Simulation summary

With PBEsol, we obtain for MgO6Zn5 (C2, No. 5) a mean distance from Zn to its 4 nearest neighbours of 1.976 Å.